Computed values

* two-dimensional SiSe monolayer with the SnS-type lattice, coherent switching, fixed cell, transition state: r2SCAN+rVV10 (remark: not checked against measurements) d_min(Si–Se) for Si with CN = 5 2.38 Å, longest Si-Se distance for 5-coordinate Si 3.56 Å